Simulation summary

Formula; Case; Functional; Remark; Result
CF2 on clean Ta-terminated θ-TaN(0001); molecular adsorbate, areal density 1.12 nm⁻²; rev-vdW-DF2; "the same calculation in r2SCAN+rVV10 missed its lab check; the surface is metastable, as it has a lower form; at best metastable, as a reacted form is lower in r2SCAN+rVV10"; E_ad (negative values indicate attraction to the surface) -3.05 eV
amorphous oxide of Ga and Zn in the atomic ratio 5:1; "O atom (bonded to 3 Ga; 3.95 Å from the defect) at an O vacancy (charge 0; the missing O was bonded to 3 Ga; nearest metals Ga at 1.6 Å, Ga at 1.6 Å, Ga at 2.3 Å, Ga at 3.3 Å and Ga at 3.7 Å)"; r²SCAN; "such values missed their lab check; a learned potential made the glass"; "¹⁷O C_Q 5.64 MHz; quadrupolar asymmetry 0.23"
a free-standing (112) film of 6 cation layers cut from anatase (I41/amd) TiO2; with 1 × (O replaced by 2 F) on each face per 29 Å² cell; one-shot HSE06 on r2SCAN+rVV10 orbitals and geometries; "not checked against measurements; the k-mesh can miss a band edge"; ionization energy averaged over both surfaces 9.45 eV
wz-AlN with a cation-site Lu concentration of 8.33%; (0001) film, equibiaxial strain -2%, one SQS realization (Al44Lu4N48), single polarization domain; r2SCAN+rVV10; -; "clamped-ion contribution to the piezoelectric constant e33 -0.56 C/m2; piezoelectric tensor component e33, internal-displacement contribution 1.84 C/m2; C33 (clamped-ion) 480 GPa"
O(ads) on bare Nb(110), atomic adsorption; coverage of 0.81 × 10¹⁴ cm⁻²; r2SCAN+rVV10; -; "slab deformation energy 0.28 eV; interaction energy (E_int) of the distorted fragments, adsorbate and surface -8.27 eV; ΔE_c,nl on adsorption (nonlocal dispersion term) -0.08 eV; adsorption ΔZPE 0.07 eV; highest harmonic vibrational frequency of the adsorbate 501 cm⁻¹"
SiBr4/Ge(100) adsorption system, bare p(2×2) substrate with buckled dimers; molecular adsorbate, areal density 0.78 nm⁻²; rev-vdW-DF2//r2SCAN+rVV10; "the same calculation in r2SCAN+rVV10 missed its lab check; at best metastable, as a reacted form is lower in r2SCAN+rVV10"; E_ad (negative values indicate attraction to the surface) -0.49 eV
a-SiO2 with 4.1 OH/nm²; etch step (*O)3Si(OH) + HBr(g) → (*O)3SiBr + H2O(g) (HBr replacing OH), starting geometry around one Si atom: Si-O bonds of 1.59, 1.61, 1.64 and 1.65 Å, in a cell of 1.45 nm²; ωB97M-V//r2SCAN+rVV10 with a CCSD(T) cluster correction; "not checked against measurements; one patch of a glass that a learned potential made; one site of one small amorphous model; the surface is metastable, as it has a lower form"; "binding energy of the reactant on the surface before reaction (negative if bound) -0.34 eV; reaction energy at infinite separation of both reactants and products 0.59 eV; reaction energy from the separated reactants to the adsorbed products, before desorption 0.38 eV; energy of the desorbed gaseous product relative to its adsorbed state 0.21 eV"
amorphous HfO2 with 6.7 OH per nm²; "dimethylbis(methylcyclopentadienyl)hafnium adsorbed on a full inhibitor layer of bis(dimethylamino)dimethylsilane (bound by SiMe2(NMe2)2 + H* → SiC4H12N* + C2H7N; 1.7 per nm²), 1.19 nm² cell"; ωB97M-V//r2SCAN+rVV10; "not checked against measurements; crowded by its periodic images; one patch of a glass that a learned potential made"; energy of molecular adsorption, with negative values meaning bound -0.82 eV